WC-type tantalum mononitride (11-20) surface, 8.8 Å slab by PBE -> work function 4.10 eV [observed: TaN (phase not stated): work function = 4.3 eV (film, approximate, gate metal)]